DFT results

We ran r2SCAN on r2SCAN+rVV10 geometries on a surface Ta atom (bonded to 5 N, and to S of the adsorbate; 0.6 Å below the adsorbate-free surface's top heavy atom) beside reacted SF6 (split into F2S (on Ta) and 4 × F (on Ta)) on bare, distorted (100) surface of cubic TaN (at a coverage of 0.65/nm²) (remark: the thin slab distorts; the surface is metastable, as it has a lower form; other products may be lower) and found that its Q_Bader of Ta (ground state) is 1.77 e and its atoms-in-molecules (AIM) charge on Ta with the core vacancy present and its charge counted is 1.28 e. When one Ta atom on suspended single-layer h-BN with a 21.8° tilt GB made of 5-7 rings, N-N bonded (at the site where it settles coming from above) is calculated with r2SCAN+rVV10, the q_Bader(Ta) is 0.51 e, the Hirshfeld moment on Ta is 2.54 Bohr magnetons, the net spin moment is 3 Bohr magnetons, the nearest-neighbour Ta–B distance is 2.23 angstrom and the nearest-neighbour Ta–N distance is 2.37 angstrom.